Calculated properties

crystal, case, functional, mean Born effective charge on Ti atoms [e], mean Born effective charge on Hf atoms [e], mean Born effective charge on O atoms [e]
polar Pca2₁ phase of HfO2 with 6.25 cat.% Ti, "(001) thin film under +1% biaxial strain, one quasirandom Hf30Ti2O64 supercell", r2SCAN+rVV10, 5.22, 5.23, -2.61